We ran hybrid DFT (HSE06) on a defect pair of gallium-site iron and gallium-site silicon (Fe_Ga–Si_Ga) in α-gallium nitride (charge +1, spin 5/2, about C1 symmetry, nucleus: Ga with 4 N at 1.95 Å, 3.2 Å from the atom with the most spin) and found that its quadrupole coupling eQVzz/h of ⁶⁹Ga is -2.06 MHz, its field-gradient asymmetry η is 0.63, its net spin on the atom (in its Voronoi cell) is 0.010 electrons, its net s spin on the atom (in its PAW sphere) is 0.002 electrons, its net p spin on the atom (in its PAW sphere) is 0.005 electrons and its net d spin on the atom (in its PAW sphere) is 0.004 electrons.